ScMnNi4 (F-43m, no. 216)
functional: r²SCAN+rVV10
formation energy: -0.4 eV/atom

SrPd2SiSb (I4mm, no. 107)
functional: r2SCAN
density of states within about 0.2 eV of the Fermi level: 0.465 states/eV per atom

Li2BaI4 (C2/m)
functional: GW (G0W0 from r²SCAN)
calculated smallest direct gap: 6.434 eV

Cd3ZnSeTe3 (Pmm2)
functional: Stillinger-Weber (force field)
lowest optical phonon at the zone centre (negative if imaginary): 55.65 cm⁻¹

Ge2Sn3 (R3m), +4.5% biaxial strain in the (0001) plane
functional: LDA
volume: 30 Å³/atom

Nb4N5 (I4/m, no. 87), +0.75% uniaxial strain along [100]
functional: BLYP
calculated band gap: 0.0 eV

Ag4Al (Immm, no. 71), at 5 GPa
functional: PBEsol
calculated band gap: 0.0 eV

Hg3Se2Te (P3m1, no. 156)
functional: Stillinger-Weber (force field)
lowest optical phonon at the zone centre (negative if imaginary): 20.10 cm⁻¹

TiIr6Rh (Fm-3m, no. 225)
functional: MS-B86bl
remark: doubtful
density of states within about 0.2 eV of the Fermi level: 0.678 states/eV per atom

GeS (P3m1, no. 156)
functional: r²SCAN+rVV10
lowest optical phonon at the zone centre (negative if imaginary): 246.2 cm⁻¹

GaAl2BN4 (I-42m), -2% biaxial strain in the (001) plane
functional: r²SCANh
calculated smallest direct gap: 4.502 eV

NiAlGe (P4/nmm, no. 129)
functional: PBEsol
remark: without LO-TO splitting
highest zone-center phonon frequency: 357 cm-1

BaNiSO (Cmcm, no. 63)
functional: CHGNet 0.3.0 (machine-learned potential)
shear modulus (Hill average): 13.36 GPa
Young's modulus (Hill average): 36.14 GPa
highest zone-centre vibration of the computed cell: 438.8 cm⁻¹
Poisson's ratio (Hill average): 0.353
longitudinal speed of sound in a polycrystal: 3.351 km/s
transverse speed of sound in a polycrystal: 1.598 km/s

ordered Mg0.25Cd0.75Se0.25Te0.75 (P3m1, no. 156), +1.5% uniaxial strain along [11-20], other dimensions held
functional: PET-MAD-S 1.6 (machine-learned potential)
lowest optical phonon at the zone centre (negative if imaginary): 23.40 cm⁻¹

Mo3WN4 (P-6m2), +1.6% uniaxial strain along [11-20]
functional: PET-OMat-S (machine-learned potential)
remark: without LO-TO splitting
highest zone-center phonon frequency: 593 cm-1

MoGeP (P4/nmm, no. 129)
functional: HSE06
lowest optical phonon at the zone centre (negative if imaginary): 140.4 cm⁻¹

Ag2O3 (Fdd2, no. 43), -1% biaxial strain in the (100) plane
functional: optB88-vdW
remark: doubtful: it relaxed to a cell whose proportions differ from the given one's by over 8%
calculated smallest direct gap: 0.444 eV

YCuSSe (Cmm2, no. 35)
functional: PBEsol
remark: doubtful
mean electronic relative permittivity: 9.462
long-wavelength refractive index (mean over directions): 3.076

Mg2ZnO3 (Immm, no. 71), -0.8% uniaxial strain along [001]
functional: rigid-ion Morse (force field)
energy relative to the unstrained cell: 0.509 meV/atom
uniaxial stress, positive in tension: -2.189 GPa

rutile RuO2
functional: WC
formation energy: -1.3 eV/atom
experiment: formation enthalpy -72.8 kcal/mol (298 K)

AgAsO3 (C2/m, no. 12)
functional: PBEsol+D3(BJ)
remark: doubtful: it includes the strain energy of another functional's geometry
formation energy: -0.9 eV/atom

TaAl2 (Cmcm, no. 63)
functional: HSEsol
density of states within about 0.2 eV of the Fermi level: 0.246 states/eV per atom

Ba3SiSe3SO (Cm)
functional: MACE-MPA-0 (machine-learned potential)
formation energy: -1.8 eV/atom

Ge2As2Te5 (P-3m1, no. 164), -1.5% uniaxial strain along [11-20]
functional: rVV10
calculated smallest direct gap: 0.389 eV